First-principles data

Co8Ga (space group I4/mmm), (0 0 1) slab, 7.0 Å film by PBEsol → surface energy 2.77 J/m²
BaSrPtO3 (space group C2/m), P substituting for O (site 2 of 3), 1 in 18 by r²SCAN+D3(BJ)-ATM → net spin moment of the cell 1 μB, largest spin moment on one atom 0.320 μB
CrPO5 (space group P4/n) by r²SCAN (remark: doubtful: it includes the strain energy of another functional's geometry) → formation energy -2.07 eV per atom
scheelite-type CaMoO4 (space group I41/a), (001) surface, 11.3 Å film by HSE06 → ionization energy 8.50 eV
MgPbSe2 (space group C2/m), (1 0 0) slab, 16.2 Å film by HSE06 → computed smallest direct gap 1.802 eV
RuRh2 (space group I4/mmm), (0 0 1) slab, 5.7 Å film by r²SCAN+SOC → work function 4.70 eV
ZrTaIr2 (space group P4/mmm), (1 1 0) slab, 8.4 Å film by HSE06 → computed band gap 0.00 eV
InSb3S6 (space group P21/m), two-dimensional crystal, 1 layer by HSE06+D3(BJ) → computed smallest direct gap 2.004 eV
Ba2CP2Br2 (space group C2/m) by r²SCAN → volume 33.5 Å³ per atom
Ta5Pt (space group C2/m), (1 1 0) slab, 12.7 Å film by HSE06 → work function 3.73 eV
BaLaNO (space group Pca21) by TASK → computed smallest direct gap 2.798 eV
Si3C2Sn (space group P3m1), O(C) center (site 2 of 4), 1 in 12 by optPBE-vdW (remark: doubtful: it includes the strain energy of another functional's geometry) → substitution energy -3.15 eV
KBr2Cl (space group Cm), Te substituting for Br (3-fold site), 1 in 16 by HSE06 (remark: doubtful: it relaxed to a cell whose proportions differ from the given one's by over 8%) → computed widest gap near the Fermi level 1.463 eV, computed gap between filled and empty levels 1.463 eV, net spin moment of the cell 1 μB, largest spin moment on one atom 0.404 μB
Ti2Ta2Zn (space group Fmmm) by HSE06 → density of states within about 0.2 eV of the Fermi level 0.747 states/eV per atom
YScZn6 (space group P4/mmm), Li(Zn) center (next to 2 Sc, 2 Y and 10 Zn), 1 in 24 by HISS → density of states within about 0.4 eV of the Fermi level 0.231 states/eV per atom
Fe3Si (space group Fm-3m), As substituting for Fe (next to 4 Fe and 4 Si), 1 in 24 by PBEsol → density of states within about 0.4 eV of the Fermi level 0.819 states/eV per atom, spin polarisation near the Fermi level 14.33 %, net spin moment of the cell 36.74 μB, largest spin moment on one atom 2.524 μB
Cs2CdGeTe4 (space group I-42m), (1 0 0) slab, 9.0 Å film by HSE06 → computed smallest direct gap 2.144 eV
Ti4Ir2Co (space group R-3m), (0001) slab, 13.8 Å film by HISS (remark: doubtful: it includes the strain energy of another functional's geometry) → surface energy 1.60 J/m²
WMn2Si (space group P4/mmm), Ge substituting for Si, 1 in 8 by r²SCAN → lattice constant a 4.035 Å, lattice constant c 2.951 Å, mean distance from the doped site to its 8 nearest neighbours 2.522 Å, change in volume per atom 0.546 %
Mg2Zn3Te5 (space group I-4m2), (100) surface, 4.4 Å film by r²SCAN → ionization energy 5.82 eV
L12 DyAl3 by r²SCAN → density of states within about 0.2 eV of the Fermi level 1.703 states/eV per atom, mean Fermi velocity 1.721 10⁵ m/s, spin polarisation near the Fermi level -83.74 %, largest spin moment on one atom 4.785 μB
UPdCu4 (space group F-43m), Vac(Pd)^0 center, 24-atom cell by PBEsol (remark: doubtful: the average over energy may be far from the value at the Fermi level itself, and can even change the other way) → density of states within about 0.4 eV of the Fermi level 2.155 states/eV per atom
MgAu4Zn2Al (space group R-3m), Si(Al) center, 1 in 4 by r²SCAN → lattice constant a 4.507 Å, lattice constant c 22.09 Å, mean distance from the doped site to its 8 nearest neighbours 2.719 Å, change in volume per atom 0.282 %
SrAu4ZnIn (space group I-4m2), (1 0 0) slab, 7.1 Å film by HSE06 → computed band gap 0.00 eV
Ir3Ge (space group I4/mcm), Vac(Ir)^0 center (13-fold site), 32-atom cell by r²SCAN+D3(BJ)-ATM → density of states within about 0.4 eV of the Fermi level 0.644 states/eV per atom
Nb3WAl2C2 (space group P3m1), B substituting for C (next to 6 Nb), 1 in 8 by PBEsol → substitution energy 0.40 eV
rock-salt SrS, Sr(i)^0 center, 32-atom cell, S-rich by r²SCAN+D3(BJ)-ATM → formation energy 9.73 eV
Co3Pd2 (space group P63/mmc) by PBEsol → density of states within about 0.4 eV of the Fermi level 0.986 states/eV per atom, spin polarisation near the Fermi level -65.22 %, shear modulus (Hill average) 93.75 GPa, Young's modulus (Hill average) 246.0 GPa, elastic constant C11 360.4 GPa, elastic constant C12 157.8 GPa
Ca2CdO3 (space group Immm), (0 0 1) slab, 20.0 Å film by LDA (remark: doubtful: it includes the strain energy of another functional's geometry) → surface energy 1.67 J/m²
InAl5As6 (space group C2) by r²SCAN → volume 23.7 Å³ per atom
hP16-WB3 (space group P63/mmc), Vac(W)^0 center (site 2 of 2), 48-atom cell, B-rich by AM05 (remark: doubtful: it includes the strain energy of another functional's geometry) → formation energy 4.18 eV
Ga4Al2AsSb5 (space group P1), Vac(Sb)^0 center (site 5 of 5), 36-atom cell by r²SCAN → mean outward shift of the defect site's first shell of neighbours -0.278 Å, largest shift of a host atom 0.668 Å